{"compound": "ScSr2VO6", "space_group": "P4/mmm", "system": "at 4 GPa", "method": "DFT (PBE)", "density of states within about 0.2 eV of the Fermi level [states/eV per atom]": 0.124}
{"compound": "monoclinic HfZr2Nb2N5", "space_group": "Cm, #8", "system": "+3% strain along [010], no Poisson relaxation", "method": "DFT (PBEsol)", "density of states within about 0.2 eV of the Fermi level [states/eV per atom]": 0.324, "uniaxial stress, positive in tension [GPa]": 13.69}
{"compound": "cubic Mn3ZnC", "space_group": "Pm-3m, #221", "method": "PW91", "density of states within about 0.2 eV of the Fermi level [states/eV per atom]": 0.986, "spin polarisation near the Fermi level [%]": -28.75, "largest spin moment on one atom [μB]": 1.831, "experimental value": "ordered moment 1.6 μB (cubic, for Mn, ferromagnetic cubic phase, between 233 K and 380 K)"}
{"compound": "Au3Cu", "space_group": "Pm-3m", "method": "DFT (PBEsol)", "remark": "doubtful", "density of states within about 0.2 eV of the Fermi level [states/eV per atom]": 0.249}
{"compound": "cubic HgY", "space_group": "Pm-3m, #221", "method": "DFT-LDA", "density of states within about 0.2 eV of the Fermi level [states/eV per atom]": 1.101, "mean Fermi velocity [10⁵ m/s]": 3.417, "shear modulus (Hill average) [GPa]": 27.94, "Young's modulus (Hill average) [GPa]": 75.14, "elastic constant C11 [GPa]": 101.9, "elastic constant C12 [GPa]": 70.07}
{"compound": "tetragonal ordered InAs0.5P0.5", "space_group": "P-4m2, #115", "method": "DFT (PBEsol)", "density of states within about 0.2 eV of the Fermi level [states/eV per atom]": 0.403, "mean Fermi velocity [10⁵ m/s]": 9.502}
{"compound": "1T-PtSe2", "space_group": "P-3m1", "method": "PBE+D3(BJ)", "density of states within about 0.2 eV of the Fermi level [states/eV per atom]": 0.237, "mean Fermi velocity [10⁵ m/s]": 4.591}
{"compound": "rhombohedral MnCoS2", "space_group": "R-3m, #166", "system": "uniaxial strain ∥ [0001]: -2%", "method": "DFT (PBEsol)", "density of states within about 0.2 eV of the Fermi level [states/eV per atom]": 0.720, "mean Fermi velocity [10⁵ m/s]": 3.254, "spin polarisation near the Fermi level [%]": -42.87, "largest spin moment on one atom [μB]": 3.733, "energy relative to the unstrained cell [meV/atom]": 1.866, "uniaxial stress, positive in tension [GPa]": -2.077}